According to r2SCAN with HSE06's opening, the amorphous-SiO2/mostly crystalline HfO2 interface with an oxide layer of Ta and Nb in a 75:25 ratio (remark: a learned potential made the glass) has a computed slab band gap of 4.390 eV.
According to r2SCAN+rVV10, P6_3/mmc Ti (0001) with a P2_1 HfZrO4 (102) overlayer, which rearranged (remark: an idealized interface; this method failed its lab check) has an inverse interfacial capacitance density at fixed ionic positions of -3.5 m²/F and an EOT adder in the frozen-ion approximation of -1.2 Å.